{"compound": "wurtzite ZnO", "space_group": "P63mc", "system": "vacancy of Zn, charge 0, spin 1, about Cs symmetry, nucleus: O with 3 Zn at 1.89 to 1.90 Å, 3.51 Å from the atom with the most spin", "method": "DD-PBE0 on HSE06 geometries", "isotropic ¹⁷O HFCC [MHz]": -3.76, "¹⁷O dipolar hyperfine coupling T (A∥ = a_iso + 2T) [MHz]": -3.90, "electric quadrupole interaction constant eQV_zz/h of O-17 [MHz]": 2.89, "N↑ − N↓ in the atom's Voronoi cell [electrons]": 0.050}
{"compound": "amorphous phase of Al₂O₃", "system": "reaction Al-O + HBr → Al-Br + H-O of one molecule with one Al-O bond, at one 1.74 Å bond picked as typical, with the attacked Al bonded to 4 O, and the leaving O to 3 Al at angles of 114° and 116° to the bond", "method": "PBE0-D3(BJ) on r2SCAN+rVV10 geometries", "remark": "a learned potential made the glass", "computed supercell bandgap at the Γ point prior to insertion of the molecule [eV]": 6.40, "computed Eg(Γ) of the cell in the reactant complex [eV]": 6.06}
{"compound": "bare monoclinic HfO2(-111)", "system": "intact adsorbed H2O, coverage 0.76 per nm²", "method": "r2SCAN on r2SCAN+rVV10 geometries", "remark": "at best metastable, as a reacted form is lower", "change in the vacuum energy level from the adsorbate-free to the adsorbate-covered surface [eV]": -0.21}
{"compound": "InGaZnO₄ (amorphous, quench rate = 270 K/ps)", "system": "O atom (bonded to 2 In and 1 Zn; to 2 In, 1 Ga and 1 Zn without the defect; 2.74 Å from the defect) at an O vacancy (charge +2; the missing O was bonded to 1 In, 1 Ga and 1 Zn; nearest metals Ga at 1.7 Å, Zn at 2.4 Å, In at 2.9 Å, Zn at 3.1 Å and In at 3.6 Å)", "method": "LAK on r2SCAN geometries", "remark": "such values missed their lab check; a learned potential made the glass; the structure isn't a minimum in HSE06", "oxygen-17 quadrupolar coupling C_Q [MHz]": 4.91}
{"compound": "Al3Zr", "space_group": "Pm-3m", "method": "DFT (PBEsol)", "remark": "not checked against measurements", "E_f(Schottky) per formula unit, defects at infinite separation [eV]": 2.88, "energy to form two complementary antisites, unbound and far apart [eV]": 2.43, "EFP(Al) for a non-interacting vacancy and interstitial [eV]": 4.19, "EFP(Zr) for a non-interacting vacancy and interstitial [eV]": 4.31}
{"compound": "amorphous InGaZnO_x (In/Ga/Zn molar ratio 1/3/2)", "system": "Ga atom (with a share of the trapped electrons; neighbours O at 1.85, 1.91 and 1.99 Å; nearest metal Zn at 2.33 Å; 3.67 Å from the defect) at interstitial H (charge -1; as a hydroxyl; nearest metals Ga at 2.5 Å, Zn at 2.5 Å, Ga at 2.6 Å, In at 3.0 Å and Zn at 3.4 Å)", "method": "LAK ΔSCF on r2SCAN geometries", "remark": "not checked against measurements; a learned potential made the glass; metals trap two of the electrons, and in HSE06 such forms are almost never as stable as charge +1; without the cell's charged background, about 0.2 eV higher per unit of positive charge", "Ga 2p core-level binding energy shift relative to the Ga average in the defect-free film [eV]": -0.99}
{"compound": "gas-phase dissociation Mo(iPr)F5 → Mo(iPr)F4 + F", "method": "ωB97M-V//ωB97X-D3(BJ)", "remark": "not checked against measurements", "bond dissociation energy at 0 K [eV]": 3.26}
{"compound": "SiFI_ads → SiI_ads + F_ads on silicon-terminated TaSi₂(10-12)", "method": "rev-vdW-DF2", "remark": "this method missed its lab check; the surface itself rearranges", "activation energy from the adsorbed reactant [eV]": 0.31}